Calculated properties

Q: What does RPBE ΔSCF on r2SCAN+rVV10 geometries give for a surface Ru atom (bonded to 9 Ru, and to Cl of the adsorbate; 1.2 Å below the adsorbate-free surface's top heavy atom; one of 2 alike) beside reacted SiMe3Cl (split into C3H9Si (on O) and Cl (on Ru)) on Ru(0001), with a quarter layer of O in hcp hollows (2×2) (coverage 0.99 per nm²) (remark: its lab check passed, but had no case like this; other products may be lower)?
A: The binding energy of the Ru 3d5/2 photoemission line (zero at the Fermi level, calibrated using one measured line) is 279.66 eV and the Ru 3d5/2 CLS relative to the substrate component is -0.34 eV.

Q: What does RPBE ΔSCF on r2SCAN+rVV10 geometries give for a surface Ru atom (bonded to H, 6 Al and 4 Ru; level with the adsorbate-free surface's top heavy atom; one of 2 alike) beside reacted SiH2Cl2 (split into ClSi (on Ru), 2 × H (on Ru) and Cl (on Al and Ru)) on bare RuAl(110) (coverage 1.00 per nm²) (remark: its lab check passed, but had no case like this; its calibration, in a metal, may not carry over; other products may be lower)?
A: The binding energy of the Ru 3d5/2 photoemission line (zero at the Fermi level, calibrated using one measured line) is 278.66 eV.